Calculated properties

[r2SCAN+D4] α-ThCl4, (100) slab, 12.9 Å slab: electron affinity = 4.35 eV
[rVV10] monoclinic Sb2OSSe (C2/m), ultrathin sheet, 1-layer slab: ionization potential = 5.31 eV
[SCAN+rVV10] trigonal Os2SrO6 (P-31m): calculated band gap = 0.00 eV
[MVS] beta-Ti3Au (Pm-3n), Pb substituting for Ti, 1 in 24: density of states within about 0.4 eV of the Fermi level = 1.035 states/eV per atom